| compound | system | method | remark | result |
|---|---|---|---|---|
| gaseous AlMe(NH2)2 | name: diamido(methyl)aluminium | ωB97X-D3(BJ) | - | zero-point energy 2.367 eV |
| gaseous InMe2(iBu)⁻ | doublet, anion of: isobutyldimethylindium | ωB97X-D3(BJ) | - | zero-point energy 5.164 eV |
| gaseous VMe2⁺ | quintet, rearranged, cation of: dimethylvanadium | ωB97X-D3(BJ) | - | zero-point energy 2.064 eV |
| gaseous H2CS | name: thioformaldehyde | ωB97X-D3(BJ) | - | zero-point energy 0.683 eV |
| gaseous In(dmp)⁺ | doublet, cation of: (3-dimethylaminopropyl)indium | ωB97X-D3(BJ) | - | zero-point energy 4.580 eV |
| gaseous SiMeI⁻ | doublet, anion of: iodo(methyl)silicon | ωB97X-D3(BJ) | - | zero-point energy 0.992 eV; lowest harmonic wavenumber 164 cm-1; highest harmonic wavenumber 3093 cm-1 |
| gaseous La(iPrCp) | name: (isopropylcyclopentadienyl)lanthanum | ωB97X-D3(BJ) | a ground state's spin is unsure | zero-point energy 4.600 eV |
| gaseous Si(NMe2)(OEt)⁺ | doublet, cation of: (dimethylamido)(ethoxo)silicon | ωB97X-D3(BJ) | - | zero-point energy 4.233 eV |
| gaseous MoS⁻ | sextet, anion of: molybdenum monosulfide | ωB97X-D3(BJ) | - | zero-point energy 0.029 eV; harmonic wavenumber 463 cm-1 |
| gaseous NbCl4(NHMe) | name: tetrachloro(methylamido)niobium | ωB97X-D3(BJ) | - | zero-point energy 1.635 eV |
| gaseous Ni(MeCp)(OH) | name: hydroxo(methylcyclopentadienyl)nickel | ωB97X-D3(BJ) | - | zero-point energy 3.401 eV |
| gaseous Zr(NH2)(NMe2)⁺ | doublet, cation of: amido(dimethylamido)zirconium | ωB97X-D3(BJ) | - | zero-point energy 2.894 eV |